DFT results

1. Ag at the coincidence boundary between Mo (110) and hexagonal wurtzite AlN (000-1) terminated by N, one solute atom per 0.84 nm², matched at 6:5 surface cells, rotated by 19.5°, AlN strained by 1.4% and -0.6%: r2SCAN (remark: not checked against measurements; an idealized interface, with no sites tried inside the AlN) surface segregation energy, substitutional solute in bulk Mo to the Mo fracture surface, negative if bound -1.91 eV
2. Cr at the Σ7 [-111] symmetric tilt boundary with a (321) boundary plane in bcc Mo, one solute atom per 0.93 nm²: r2SCAN (remark: not checked against measurements) ΔE_seg,FS from substitutional bulk Mo, minimum-energy site on either fracture surface, negative if bound -0.58 eV